Computed values

- amorphous-phase InGaZnO4, O atom (neighbours Ga at 1.95 Å (which has 5 O), Zn at 2.06 Å (4 O), In at 2.12 Å (5 O), In at 2.29 Å (5 O); 1.58 Å from the defect) at an O vacancy (charge +2; the missing O was bonded to 1 In, 1 Ga and 2 Zn; nearest metals Ga at 2.0 Å, Zn at 2.1 Å, Zn at 2.2 Å, In at 2.4 Å and Ga at 3.5 Å): r2SCAN with a full core hole (remark: such values missed their lab check; a learned potential made the glass) shift of the onset of the O K-edge absorption (relative to the same atom without the defect) 0.69 eV, shift of the centroid of the O K-edge absorption (relative to the same atom without the defect) 0.27 eV